Computed values

Compound; Space group; Case; Theory; Result
SmSbTe; P4/nmm, #129; (001) face, top layer Te, then Sm; r2SCAN+rVV10; surface formation energy 0.5 J m⁻²
beta-Si3N4; P63/m; Hf on Si's site next to Hf on Si's site; PBE0; "(0/−) acceptor level above the valence band 4.52 eV; (−/2−) double acceptor level above the valence band 5.20 eV"
AgZnGaTe3; Cm, #8; -; r2SCAN+rVV10 with HSE06 band edges; "p-type pinning level above the valence band edge -0.18 eV; depth of the n-type pinning level below E_C 0.40 eV"
NbW4Mo3; Pmmm, #47; (001) face, top layer WMo, then WMo and WMo; r2SCAN meta-GGA; work function φ 4.7 eV